DFT results

At the r2SCAN level, spinel magnesium indium selenide shows a volume of 26.0 Å³ per atom.
At the r2SCAN level, monoclinic Al4N2PSb (space group Cm) shows a lowest optical phonon at the zone centre (negative if imaginary) of 81.55 cm⁻¹.
According to PBEsol, Ti2AgIn (space group P4/mmm) has a lowest optical phonon at the zone centre (negative if imaginary) of 109.6 cm⁻¹.
At the rVV10 level, trigonal Mg2H2O3 (space group P-3m1) (uniaxial [11-20] strain of -3%) shows a theoretical band gap of 3.66 eV.
At the HSE06 level, tetragonal Cs3Ag2Br (space group P4/mmm) shows an energy of formation of -0.57 eV per atom.
According to HSE06, rhombohedral ScBiSb2Te6 (space group R3m) has a theoretical band gap of 0.82 eV.
At the PET-MAD-S 1.6 (machine-learned potential) level, monoclinic fergusonite lutetium orthoniobate (-1% biaxial strain parallel to (001)) shows an energy relative to the unstrained cell of 1.883 meV/atom and a mean in-plane stress, positive in tension of -2.643 GPa.
At the PBEsol level, monoclinic Sc2In3GaN6 (space group C2/m) shows an energy of formation of -0.58 eV per atom.
At the HSE06 level, trigonal Mn2Hg2SeTe3 (space group P3m1) (remark: not the ground state) shows a largest spin moment on one atom of 4.688 μB.
At the HSE06 level, triclinic MgBeSn2P2As2 (space group P1) (+1% biaxial strain parallel to (001)) shows a longest distance from Be to its first shell of neighbours of 2.321 Å and a strain normal to the (001) plane of -0.924 %.
According to r2SCAN, rhombohedral calcium hexafluoroplumbate(IV) (space group R-3) has an energy of formation of -2.91 eV per atom.
According to r2SCAN, cubic Ra2LaAsO6 (space group Fm-3m) (remark: doubtful) has a hole mass (harmonic mean over directions) of 1.989 m_e.
According to r2SCAN, delafossite AgAlO2 (space group R-3m) (+1.6% biaxial strain in the (0001) plane, other dimensions held) has a mean distance to the nearest neighbour of 1.981 Å, a shortest distance from O to its first shell of neighbours of 1.936 Å and a longest distance from O to its first shell of neighbours of 2.117 Å.
At the MACE-MPA-0 (machine-learned potential) level, orthorhombic CsCuSe (space group Cmcm) (remark: without LO-TO splitting) shows a top optical phonon of 301 cm⁻¹.
At the r2SCANh level, delafossite copper indium oxide (uniaxial [0001] strain of +1%) shows a theoretical smallest direct gap of 2.097 eV.
According to PBEsol, tetragonal Mn3Ga (uniaxial [001] strain of -1%) has a lowest optical phonon at the zone centre (negative if imaginary) of 165.4 cm⁻¹.